DFT results

tetragonal LiMgMn<sub>2</sub>Te<sub>4</sub> in I-4, (103)-oriented surface
functional: r²SCAN
surface energy: 0.33 J/m2

BeHgTe2 in P42/m, tetragonal
functional: r2SCAN+rVV10
shear modulus: 7 GPa
Young's modulus: 17 GPa

NiCu2Zn2 in I4/mmm
functional: r²SCAN
magnetic moment: 0.00 μB/atom

monoclinic Tl<sub>2</sub>Ag<sub>7</sub>Zn<sub>16</sub>Al<sub>7</sub>Te<sub>32</sub> in Cm
functional: r²SCAN
calculated band gap with spin-orbit coupling: 0.99 eV

Cu2PdPtO4 in Pnnm
functional: r²SCAN
shear modulus: 45 GPa
Young's modulus: 125 GPa

Mg26SnSe27 in F-43m
functional: HSEsol
volume: 26.3 Å³/atom

Ta4H3 in I-43d
functional: r2SCAN+rVV10
shear modulus: 62 GPa
Young's modulus: 170 GPa

ZrCl in R-3m
functional: r2SCAN+rVV10
formation energy: -1.59 eV/atom
experimental value: formation enthalpy -63 kcal/mol, or -1.37 eV/atom (single crystal, 298.15 K)

orthorhombic Hf<sub>2</sub>Si<sub>2</sub>AsTe in Pmma
functional: r²SCAN
magnetic moment: 0.00 μB/atom

TmLuO2(O2) in P21/m
functional: r2SCAN+rVV10
formation energy: -3.32 eV/atom

triclinic GaS<sub>2</sub> in P-1
functional: r2SCAN+rVV10
bulk modulus: 26 GPa

tetragonal Ba<sub>2</sub>Sc<sub>8</sub>Ir<sub>5</sub>Cu<sub>3</sub> in I4/mmm
functional: PBEsol
density: 8.22 g/cm³
energy above competing phases: 53 meV/atom
states at Fermi level: 0.52 per eV per atom

trigonal SrTa<sub>2</sub>O<sub>6</sub> in P-31m
functional: r2SCANh
formation energy: -3.27 eV/atom

orthorhombic Mn<sub>23</sub>B<sub>2</sub>C<sub>4</sub> in Imm2
functional: r²SCAN
formation energy: -0.04 eV/atom

tetragonal LiAsTeO<sub>6</sub> in P4<sub>2</sub>nm, (110)-oriented surface
functional: r²SCAN
surface energy: 1.09 J/m2

tetragonal Sc<sub>3</sub>Zr<sub>4</sub>Pd<sub>4</sub> in I4/mmm
functional: r²SCAN
bulk modulus: 109 GPa

hexagonal Ti<sub>2</sub>SbTe<sub>2</sub> in P6<sub>3</sub>/mmc
functional: r²SCAN
formation energy: -0.71 eV/atom

tetragonal Rb<sub>2</sub>CuSbSe<sub>4</sub> in I-4
functional: HSE06
calculated band gap: 1.52 eV

orthorhombic Te<sub>2</sub>SO<sub>7</sub> in Pmn2<sub>1</sub>, (110)-oriented surface
functional: r2SCAN+rVV10
surface energy: 0.49 J/m2

tetragonal KMnTe<sub>2</sub> in I-4m2
functional: r²SCAN
density: 4.31 g/cm³
energy above competing phases: 127 meV/atom
cohesive energy: 2.90 eV/atom
states at Fermi level: 0.38 per eV per atom

cubic K<sub>2</sub>LiGdH<sub>6</sub> in Fm-3m
functional: an estimate of Ce³⁺'s light (r2SCAN+U ΔSCF and a learned potential's force constants, scaled to measurement)
remark: in a strongly distorted host
estimated energy of Ce³⁺'s 5d-4f emission: 1.95 eV

rhombohedral BiSn<sub>13</sub>PTe<sub>13</sub> in R3
functional: HSEsol
formation energy: -0.24 eV/atom

tetragonal KIr<sub>2</sub>Ge<sub>2</sub> in I4/mmm, (001)-oriented surface
functional: learned potential, on a structure that it relaxed and DFT didn't
adsorption energy of CO by a learned potential, on a structure that it relaxed and DFT didn't: -0.25 eV

Ga4SeS3 in P63/mmc
functional: the study of doping limits (r2SCAN+rVV10, against HSE06's band edges)
p-type doping limit above the valence-band top: -0.30 eV
n-type doping limit below the conduction-band bottom: -0.23 eV
higher doping limit: -0.23 eV